Computed values

Compound  Symmetry  System  Theory  Remark  Site energy (in place of a step-edge Cu atom) [eV]  Site energy (in place of a top-layer Cu atom at the step's foot) [eV]  Site energy (attached to the step as an adatom, with the extra Cu atom at the bulk's energy) [eV]  Site energy (as an adatom on the terrace, with the extra Cu atom at the bulk's energy) [eV]
Cu  Fm-3m  Bi impurity on the (111) surface, unreconstructed, with the A step (close-packed, with a square microfacet), on the vicinal (557) surface with terraces 12.4 Å wide, one Bi per 7.6 Å of step, relative to Bi in place of a top-layer Cu atom in the terrace's middle  r2SCAN+rVV10 on rescaled PBEsol geometries  not checked against measurements  -0.49  0.57  -0.40  0.35